Q: What does r2SCAN+rVV10 give for HBr/Ge(100) at a coverage of 0.8 HBr per nm², starting from the clean p(2×2) buckled-dimer surface (1.28 nm² surface cell) (remark: from a provisional projection)?
A: The average Br–Ge ICOHP of added Br bonded to 1 Ge is -5.40 eV and the avg. Br-Ge bond order from ICOBI, added Br on 1 Ge is 0.87.